| Crystal | Method | Remark | Reaction energy with each species adsorbed separately [eV] |
|---|---|---|---|
| surface reaction CH2CCH2_ads → CH2CCH_ads + H_ads on single-crystal Ru(10-11) | rev-vdW-DF2 | not checked against measurements | -0.51 |